First-principles data

Calculations on Zr5As3S (P63/mcm) with DFT (r2SCAN) yield an electrons per atom (filled shells, S 3p) of 4.4 and a band centre from the Fermi level (filled shells, S 3p) of -5.87 eV.

Calculations on triclinic HoMoO4Br (P-1) with r2SCAN shifted to the HSE06 gap (remark: 4f levels left out) yield an onset of direct absorption at 1 per μm of 3.90 eV, a calculated onset above band gap of 0.91 eV, an onset of direct absorption at 10 per μm of 4.38 eV, a direct absorption at 589 nm of 0.00 per μm and an efficiency of an ideal solar cell 0.5 μm thick by direct absorption of 0.5 %.

Calculations on KFeIrP2 (I-4m2) with DFT (r2SCAN) yield a states at Fermi level with spin-orbit coupling of 0.06 per eV per atom and a cohesive energy with spin-orbit coupling of 4.33 eV/atom.

With DFT (r2SCAN), we obtain for Pb<sub>2</sub>MgLi<sub>6</sub> (P-3m1) a mean Bader basin volume (Li) of 4.1 Å³, a mean Bader basin volume (Mg) of 12.4 Å³ and a mean Bader basin volume (Pb) of 65.9 Å³.

Calculations on AuPtMg<sub>2</sub> (P4/mmm) with DFT (r2SCAN) yield a reflectance (450 nm) of 75 %, a reflectance (550 nm) of 76 %, a reflectance (633 nm) of 78 % and a reflectance (650 nm) of 78 %.

With DFT (r2SCAN), we obtain for Ta3Mo5 (Immm) (remark: metallic, and in good metals electrons carry most of the heat) a bulk over shear modulus of 2.26, a longitudinal sound speed of 5.53 km/s, a transverse sound speed of 2.92 km/s, a mean sound speed of 3.26 km/s, a Debye temperature of 383 K and a minimum lattice thermal conductivity of 0.98 W/(m K).

With r2SCAN+U, we obtain for InFe<sub>2</sub>BiO<sub>6</sub> (R3) an elastic constant (C11) of 294 GPa, an elastic constant (C12) of 148 GPa, an elastic constant (C13) of 94.0 GPa, an elastic constant (C33) of 201 GPa, an elastic constant (C44) of 64.2 GPa and an elastic constant (C14) of 8.6 GPa.

Calculations on NiCaNa (P-3m1) with DFT (r2SCAN) yield a unscreened plasma energy of free electrons of 4.23 eV, a least unscreened plasma energy over polarisations of 3.52 eV, a lowest plasmon of 6.44 eV, a plasmonic quality −ε1/ε2 at 633 nm of 0.66, a sunlight absorbed by an opaque piece of 37 % and a daylight through a 10 nm film of 53 %.